| Compound | Space group | Method | Remark | Average distance from the Nb site to its 6 nearest neighbors [Å] |
|---|---|---|---|---|
| HfNbTi2O8 | P2 | PBEsol | - | 1.994 |
| Zr2NbSnTe8 | P2/m | PBE | - | 2.820 |
| NbPtSe4 | P2/m | r2SCAN+rVV10 | - | 2.603 |
| Nb3SnS6Se2 | Pm | PBE+D3(BJ) | - | 2.522 |
| NbZrTiN3 | P3m1 | PBEsol | doubtful | 2.194 |
| Nb3MoS5Se3 | Cm | PBE+D3(BJ) | - | 2.513 |
| NbMoSe2Te2 | Pm | PBE+D3(BJ) | - | 2.723 |
| Nb4SSe7 | Pm | PBE+D3(BJ) | - | 2.579 |
| LiNbP3O10H | C2 | PBEsol | - | 2.089 |
| Ta2NbCN2 | Pm | r2SCAN | - | 2.196 |
| NbCrP8 | C2 | PBEsol | - | 2.444 |
| HfRu2NbO8 | P2/m | PBEsol | - | 2.007 |